{"formula": "Fe3Ag", "sg": "Pm-3m", "xc": "EAM (force field)", "shear modulus (Hill average) [GPa]": 42.30, "Young's modulus (Hill average) [GPa]": 112.8, "highest zone-centre vibration of the computed cell [cm⁻¹]": 223.9, "energy of mixing from Ag and Fe in the Fm-3m structure [meV/atom]": 13.85, "Poisson's ratio (Hill average)": 0.333, "longitudinal speed of sound in a polycrystal [km/s]": 4.508}